DFT results

CaTi2Pt2 in I4/mmm, no. 139, cell parameters taken from CaZr2Pt2 by r2SCAN+SOC → density of states within about 0.2 eV of the Fermi energy 0.648 states/eV per atom
NbAu4 in I4/m by hybrid DFT (HSE06) → density of states within about 0.2 eV of the Fermi energy 0.598 states/eV per atom
AgCuZnPbSe4 in I-4, no. 82 by DFT-PBEsol → density of states within about 0.2 eV of the Fermi energy 0.309 states/eV per atom, Hill shear modulus 16.25 GPa, aggregate Young's modulus Y (VRH) 44.60 GPa, elastic tensor component C11 71.14 GPa, elastic tensor component C12 52.90 GPa, elastic tensor component C13 51.33 GPa
TiV2 in I4/mmm by AM05 → density of states within about 0.2 eV of the Fermi energy 1.540 states/eV per atom, mean carrier speed at the Fermi energy 2.763 10⁵ m/s
CoMo in Pm-3m, no. 221 by HLE17 (remark: not the ground state) → density of states within about 0.2 eV of the Fermi energy 0.801 states/eV per atom, spin polarisation of the electronic states near the Fermi level 24.60 %, largest on-site spin moment 1.659 μ_B
Mo3AlGa2Sb3 in Fmm2, no. 42, (100) plane strained biaxially by -2.4%, remaining dimensions unchanged by optB86b-vdW → density of states within about 0.2 eV of the Fermi energy 0.129 states/eV per atom
V3Cu in Cmmm, no. 65, 5 GPa by WC → density of states within about 0.2 eV of the Fermi energy 0.898 states/eV per atom, mean carrier speed at the Fermi energy 3.316 10⁵ m/s
HfAg2 in P4/nmm, no. 129, 5 GPa by DFT-PBEsol → density of states within about 0.2 eV of the Fermi energy 0.356 states/eV per atom
Ti2V3Fe in R-3m by HSE12 → density of states within about 0.2 eV of the Fermi energy 0.363 states/eV per atom
TaNiSi in F-43m, no. 216, (001) biaxial strain, ε = +1% by TM → density of states within about 0.2 eV of the Fermi energy 0.710 states/eV per atom, mean carrier speed at the Fermi energy 3.889 10⁵ m/s, strain energy 2.532 meV per atom, mean biaxial stress (tension positive) 3.047 GPa
NbPd2P2 in P-3m1, no. 164 by r2SCAN+rVV10 → density of states within about 0.2 eV of the Fermi energy 0.524 states/eV per atom
V4CN3 in P2/m, no. 10, cell parameters taken from Nb4CN3 by DFT (LDA) → density of states within about 0.2 eV of the Fermi energy 0.779 states/eV per atom
V2TiMoSi4 in Pmm2, no. 25 by SOGGA → density of states within about 0.2 eV of the Fermi energy 0.643 states/eV per atom
Ir2CuAl in Fm-3m by PBEsol+SOC → density of states within about 0.2 eV of the Fermi energy 0.984 states/eV per atom
La3FeBi in R3m, +2% biaxial strain in the (0001) plane, other dimensions held by DFT (LDA) → density of states within about 0.2 eV of the Fermi energy 0.874 states/eV per atom, strain energy 9.441 meV per atom, mean biaxial stress (tension positive) 2.716 GPa
cobalt carbodiimide in P63/mmc, no. 194 by DFT (LDA) → density of states within about 0.2 eV of the Fermi energy 0.345 states/eV per atom